Computed values

rev-vdW-DF2 run on ring-opening reaction of cyclo[C(C)CCHCHCH]* to adsorbed CCHCHCHCC over Ir(111) (remark: not checked against measurements) finished: reaction energy with each species adsorbed separately = -0.29 eV